Simulation summary

wurtzite GaN (P6$_{3}$mc), Zn–Mn defect pair (Zn$_{\mathrm{Ga}}$–Mn$_{\mathrm{Ga}}$), charge +1, spin 1, about Cs symmetry, nucleus: N with 1 Mn at 1.75 Å, 2 Ga at 2.02 Å and 1 Zn at 2.18 Å, 1.75 Å from the atom with the most spin by HSE06 => nitrogen-14 hyperfine interaction tensor eigenvalue closest to zero -0.52 MHz, principal component of A(¹⁴N) with the second-largest magnitude -0.90 MHz, principal ¹⁴N hyperfine coupling constant of largest magnitude -8.29 MHz, core contribution to A$_{iso}$(¹⁴N) 2.21 MHz
ordinary-density a-SiO$_{2}$ constructed with a bond-switching algorithm, reaction Si-O + HBr → Si-Br + H-O of one molecule with one Si-O bond, at one 1.6 Å bond picked as typical, with the attacked Si bonded to 4 O, and the leaving O to 2 Si at an angle of 155° to the bond by PBE0-D3(BJ) on r²SCAN+rVV10 geometries (remark: the same calculation in r2SCAN+rVV10 missed its lab check on reaction energies; the glass is a bond-switching model; the attacked bond doesn't fully break) => net reaction energy E$_{rxn}$ (reference: molecule in vacuum and empty glass matrix, negative values favorable) 1.39 eV
single aluminum adatom at the B-type step edge, with its triangular microfacet, on ruthenium (0001) by transition-state theory on r²SCAN+rVV10 with PBEsol's prefactor (remark: this method missed its lab check on barriers; the program warned about an electronic state; the slab's magnetism may be an artefact; the prefactor is assumed, and may be tenfold off) => push-out rate per path for descending the step at 25 °C 350 s⁻¹, push-out rate per path for descending the step at 100 °C 36000 s⁻¹, push-out rate per path for descending the step at 250 °C 7.2e+06 s⁻¹, push-out rate per path for descending the step at 400 °C 1.4e+08 s⁻¹
a-InGaZnO (In:Ga:Zn = 2:1:3), Zn atom (bonded to 4 O; 2.49 Å from the defect) at an O vacancy (charge 0; the missing O was bonded to 1 In and 2 Zn; nearest metals Zn at 1.2 Å, In at 1.8 Å, Zn at 2.5 Å, Zn at 3.3 Å and Zn at 3.3 Å) by LAK on r²SCAN geometries (remark: such values missed their lab check; a learned potential made the glass; the sign means little, as η is near 1) => ⁶⁷Zn NQCC (C_Q) 25.8 MHz
a-InGaZnO (In:Ga:Zn = 1:3:6), H atom (neighbours Zn at 1.69 Å (which has 3 O), Zn at 1.69 Å (3 O); nearest O at 2.63 and 2.71 Å) at an O vacancy holding one H (charge +1; as H on metal; the missing O was bonded to 1 Ga and 3 Zn; nearest metals Zn at 1.8 Å, Zn at 1.8 Å, Zn at 2.7 Å, Zn at 2.9 Å and Ga at 2.9 Å) by LAK on r²SCAN geometries (remark: such values missed their lab check, which had only other elements; a learned potential made the glass; includes a lasting rearrangement of the glass) => C_Q(²H) 0.055 MHz, quadrupole asymmetry parameter η 0.59
cubic SrTiO$_{3}$ (Pm-3m) containing 6.2×10²⁰ cm⁻³ substitutional Y on Sr sites (3.7% site fraction), periodic array of neutral dopants, at the undoped r2SCAN lattice, no spin-orbit coupling by TASK on r²SCAN geometries (remark: the same calculation in HSE06 missed its lab check; forms that distort the whole host were lower) => Fermi level position with respect to the valence band edge (E$_{F}$ − E$_{v}$) 2.882 eV, conduction-electron optical mass m$_{opt}$ 0.756 m_0, intraband plasma frequency 1.06 eV
amorphous In-Ga-Zn oxide (In:Ga:Zn = 2:1:2), In atom (neighbours O at 2.06, 2.13, 2.16, 2.17 and 2.25 Å; nearest metal Zn at 3.05 Å; 5.23 Å from the defect) at an O vacancy holding one H (charge 0; as H on metal; the missing O was bonded to 2 Ga and 1 Zn; nearest metals Ga at 1.7 Å, Zn at 1.9 Å, Ga at 2.3 Å, Zn at 3.0 Å and In at 3.4 Å) by LAK on r²SCAN geometries (remark: not checked against measurements; a learned potential made the glass; it may ionize in a larger cell; the isotropic part lacks core polarization; this form is never the stable one in HSE06) => isotropic hyperfine constant A$_{iso}$ of ¹¹⁵In 137 MHz, smallest-magnitude principal value of the ¹¹⁵In hyperfine tensor 136 MHz, principal hyperfine parameter A$_{ii}$ of ¹¹⁵In (second largest in magnitude) 136 MHz, A$_{max}$(¹¹⁵In) (hyperfine principal value of largest magnitude) 138 MHz
aqueous oxidation of the Si-Sb bond of SiH2(OH)-SbH2 (a cluster model of antimony-doped silicon) by H2SO5, 3 further explicit waters, etchant at 1 mol/L, its parts already together, one-step oxidation by r²SCAN-D4/SMD//B3LYP-D4 (remark: this method missed its lab check; a lower path may exist) => Gibbs free energy barrier at 25 °C (largest rise from the reactants or any preceding minimum) 53.3 kJ mol⁻¹, log10 of the Eyring rate constant per bond (s⁻¹) at 25 °C and 1 M preassociated etchant 3.5